Computed values

Compound	Space group	Case	expt.	Method	Remark	Result
As2 Pb1 Si1	#160	2D form, 3 monolayers	-	PBE+D3(BJ)	-	nearest-neighbor distance averaged over all atoms 2.460 Å; vertical distance between the top and bottom atoms 22.30 Å; average interlayer distance d 8.702 Å
ordered Hf₀.₅Zr₀.₅SiO₄	#119	neutral Zr on the Hf site (Zr_Hf), 48-atom supercell	-	DFT-PBEsol	-	mean outward relaxation of the nearest neighbours around the defect 0.008 Å; maximum host-atom displacement 0.010 Å
Ga2TeS	-	sheet	-	DFT (LDA)	doubtful	electron affinity χ 4.0 eV
MoP4	C2/c	(001) surface, 10.8 Å film	-	DFT-PBEsol	-	work function 4.9 eV
LaErO3	P3m1	(11-20) surface, 3.8 Å film	-	DFT-PBE	-	electron affinity χ 3.1 eV
Bi1 Na1 O6 Ti2	#146	Nb at the Ti position (Nb_Ti) (6-fold site), doped with 25% niobium	-	DFT-PBE	doubtful	total magnetization of the cell 0.250 μ_B; largest single-site spin moment (m_max) 0.096 μ_B
Al1 Cr3 Ga1 Mn1	#99	-	-	DFT-PBEsol	-	mean density of states in a window of roughly ±0.2 eV centred on EF 0.692 states/eV per atom; G_VRH 120.1 GPa; Young's modulus E in the Hill approximation 303.1 GPa; elastic tensor component C11 375.3 GPa; elastic tensor component C12 132.7 GPa; elastic tensor component C13 148.2 GPa
ordered Hf₀.₂₅Ti₀.₇₅N	#12	neutral Hf on the Ti site (Hf_Ti) (site 1 of 2), vs. pure elements, 32 atoms/cell	-	MACE-MPA-0 (machine-learned potential)	-	ΔEf 0.0 eV
PdTe2	P-3m1	(11-20) surface, 10.1 Å film	-	DFT-PBEsol	-	work function 4.8 eV
Ag3 P1 S4	#31	-	-	DFT (r2SCAN)	doubtful: it includes the strain energy of another functional's geometry	formation enthalpy -0.3 eV atom⁻¹
(111)-oriented fcc Co surface	-	8.1 Å thin film	bulk Co (A1, Fm-3m): band gap 0 eV (metallic, no gap)	PW91	-	calculated band gap 0.0 eV
Cr1 Mn2 Te3	#2	In at the Cr position (In_Cr), site fraction 1/4	-	DFT-PBEsol	-	a-axis length 4.041 Å; lattice parameter b 6.201 Å; lattice constant c 10.73 Å; average bond length at the dopant site (8 nearest neighbors) 2.981 Å; change in cell volume per atom 5.053 %